Computed values

| compound | space group | case | functional | result |
|---|---|---|---|---|
| GaAl5P3Sb3 | Cm | -1% uniaxial strain along [010] | PBE+D3(BJ) | calculated band gap 0.00 eV |
| TaWS4 | P-6m2 | -1% biaxial strain in the (0001) plane | r2SCAN | density of states within about 0.2 eV of the Fermi level 0.376 states/eV per atom |
| tetragonal PbTi₂NbO₆ | P4/mmm | - | r2SCAN | density of states within about 0.2 eV of the Fermi level 0.304 states/eV per atom; spin polarisation near the Fermi level 61.93 %; largest spin moment on one atom 1.714 μB |
| brannerite-type MnV2O6 | C2/m | -2% biaxial strain in the (010) plane | PET-OMat-S (machine-learned potential) | energy relative to the unstrained cell 3.535 meV/atom; mean in-plane stress, positive in tension -2.675 GPa |
| cubic nickel monosilicide | Fm3̄m | - | r2SCAN | density of states within about 0.2 eV of the Fermi level 0.558 states/eV per atom; mean Fermi velocity 8.355 10⁵ m/s; energy relative to the P213 structure 488.1 meV/atom |
| trigonal Cu₂ScGaO₄ | P3̄m1 | - | BLYP | volume 12.7 Å³/atom |
| rhombohedral ScZnAlO₄ | R3m | -3% isotropic strain within the (0001) plane | PBEsol | strain normal to the (0001) plane 2.538 % |
| antifluorite dilithium telluride | Fm3̄m | under 2 GPa | TASK | hole mass (harmonic mean over directions) 0.545 m_e |